{"compound": "one Cs atom on free-standing monolayer 1H-MoS2 with O in place of one S of the upper face", "system": "at the transition state for passing through", "method": "r²SCAN+rVV10", "shortest Cs–S distance d_min [Å]": 2.77, "E_def(sheet) [eV]": 9.41}